[r2SCAN] monoclinic CaGe₂O₅, +2% isotropic strain within the (001) plane: static k value = 12; vs experimental value: unstrained CaGe2O5 (phase not stated): static permittivity = 10.9 (ceramic, at 10 GHz)
[r2SCAN+D3(BJ)-ATM] In₄GaP₄As [I4̄m2] (remark: doubtful): static k value = 13
[r2SCAN] CdTlGaSe₂Te₂ [C2] (remark: doubtful): static k value = 14
[PBEsol] Al₅P₄As [Imm2] (remark: doubtful): static k value = 11
[PBEsol] coesite (silicon dioxide), +0.5% isotropic strain within the (010) plane: static k value = 5; vs experimental value: unstrained SiO2 (amorphous, fused quartz): static permittivity = 3.9 (at 1 MHz)
[PBEsol] CdAl₂O₄ (cadmium aluminate) [P4̄2m]: static k value = 7
[r2SCAN+D3(BJ)-ATM] RbLiBr₂ (rubidium lithium bromide) [Immm]: static k value = 6
[PBEsol] Ca₂CdSO₆ [R3̄]: static k value = 18
[r2SCAN] ScIn₃O₆ (scandium indium oxide) [R3], at the lattice parameters of YIn₃O₆: static k value = 16
[r2SCAN] InNbO₄ (indium niobate) [Pnc2], -2.4% isotropic strain within the (001) plane: static k value = 18
[PBEsol] Sr₄AsBiO [I4mm] (remark: doubtful): static k value = 22
[r2SCAN] LiCdBiF₆ (lithium cadmium bismuth fluoride) [P3] (remark: doubtful: two programs disagree under PBEsol): static k value = 27